DFT results

Sn2Ge2STe3 in R3m, +3% biaxial strain in the (0001) plane / PET-OMat-S (machine-learned potential) / volume 29 A^3/atom
CdHg$_{5}$S$_{2}$Se$_{4}$ in No. 1, +0.5% isotropic strain within the (001) plane / PBEsol / lowest optical phonon frequency at Γ (imaginary shown as negative) 22.23 cm-1